Simulation summary

crystal, system, functional, remark, result
gas-phase reaction Al(C2H5)2(dmap) → Al(CH3N(CH2)CH2CH(CH3)O)(C2H5) + C2H6, dmap: 1-dimethylamino-2-propoxide, transition-state theory on r2SCAN-D4//PBE0-D3(BJ) with Lindemann falloff, the same calculation in ωB97M-V missed its lab check on main-group rates, "log10 of the rate constant in s⁻¹ (300 °C, in 100 Pa of N2) -5.9"
gaseous HfF4(CO), name: carbonyltetrafluorohafnium, binary-encounter-Bethe (BEB) theory on Hartree-Fock orbitals with an ωB97M-V threshold, not checked against measurements; its ionization threshold is unsure; Hartree-Fock's electronic state may differ from DFT's, peak total electron-impact ionization cross section 9.15 Å²; electron energy at the peak of the ionization cross section 119 eV